Computed values

At the HSE level, an Ag atom occupying an Al lattice site (AgAl) in cubic double perovskite TaAlSr2O6 (1 in 4) (remark: doubtful: it includes the strain energy of another functional's geometry) shows a substitution energy E_sub of 11.2 eV.
According to GGA-PBEsol, Nb substituting for Ir in CrIr3 (Pm-3m) (1 in 24) has a substitution energy E_sub of 0.0 eV.
According to GGA-PBEsol, a Pb atom occupying an Ag lattice site (PbAg) (3-fold site) in Ag3SiF7 (Cm) (1 in 9) has a substitution energy E_sub of -1.8 eV.
According to r2SCAN+SOC, Sb substituting for Sn in Rh3BSn (I4/mcm) (1 in 6) has a substitution energy E_sub of 0.4 eV.